{"formula": "WCu₂Cl₆", "sg": "R3, rhombohedral", "xc": "r2SCAN+D3(BJ)", "calculated density [g cm⁻³]": 4.512, "mean nearest-neighbour (NN) spacing [Å]": 2.240, "lattice parameter a [Å]": 6.266, "lattice parameter c [Å]": 17.00, "avg. NN distance at the W site (6 neighbors) [Å]": 2.369}
{"formula": "Ti₈P₂Sb₅As", "sg": "Fmm2, orthorhombic", "xc": "PBEsol", "calculated density [g cm⁻³]": 6.075, "mean nearest-neighbour (NN) spacing [Å]": 2.596, "lattice parameter a [Å]": 7.571, "b-axis lattice constant [Å]": 12.33, "lattice parameter c [Å]": 13.22, "Ti-site bond distance averaged over the first neighbor shell [Å]": 2.790}